Simulation summary

- neutral O atom interacting with a neutral Cd atom in vacuum, pair energy minus the sum of the isolated-atom energies, lowest state found: scalar-relativistic PBE0 (remark: not checked against measurements) interaction energy (0.2 Å apart) 7258.7 eV, interaction energy (0.25 Å apart) 4494.1 eV, interaction energy (0.3 Å apart) 2933.7 eV, interaction energy (0.35 Å apart) 2016.1 eV, interaction energy (0.4 Å apart) 1445.3 eV, interaction energy (0.45 Å apart) 1059.1 eV
- bixbyite-structure In₂O₃(111) surface hydroxylated with 3.4 bridge-bonded OH per nm², reaction O-H* + O-GaMe2* → (O)2GaMe* + CH4 (later ligand exchange; following O-H* + GaMe3 → O-GaMe2* + CH4; the grafted Ga is bonded to one O and one OH of the surface), 1.78 nm² surface cell: r2SCAN+rVV10 zero-point correction to the activation barrier -0.12 eV
- bare Cu2O(111), ordered monolayer of the amine C18H39N (R-NH2 → RNH2*, R = octadecyl), 4.84 molecules per nm², 3 per cell: optB88-vdW on rev-vdW-DF2 geometries (remark: not checked against measurements; a non-stoichiometric surface may be more stable; not every molecule is bonded to the surface; includes a rearrangement of the surface) reaction energy per molecule (from the uncoated surface and the gas, negative if favourable) -3.37 eV
- erbium- and tantalum-doped TiO₂ anatase (1 Er and 1 Ta in place of titanium in 8 formula units), most stable of the configurations tested, unstressed, P1 space group: r2SCAN+rVV10 (remark: not checked against measurements) effective coordination number of Er 5.8, largest displacement of Er from its ideal site 0.06 Å, mean bond length of Ta 1.972 Å, shortest bond of Ta 1.921 Å, effective coordination number of Ta 5.9, largest displacement of Ta from its ideal site 0.13 Å